formula, symmetry, functional, result
Na₄MnO₄, P1̄, r2SCAN+U shifted to the HSE06 gap, refractive index at 589 nm (at 29° from c) 1.76; refractive index at 589 nm (nearly perpendicular to the bc plane) 1.82; refractive index at 589 nm (at 30° from b) 1.94
C₂H₈Cl₅Hg₂N, P2₁/c, r2SCAN+rVV10, computed band gap 2.94 eV
Na₃Y₃HfS₈, R3̄m, hybrid DFT (HSE06), computed least direct gap 2.91 eV; computed band gap with spin-orbit coupling 2.85 eV; computed least direct gap with spin-orbit coupling 2.85 eV
CdPd3O4, Pm-3n, DFT (r2SCAN), sunlight absorbed by an opaque piece 61 %; daylight through a 10 nm film 42 %; mean interband ε2 from 800 to 2500 nm 10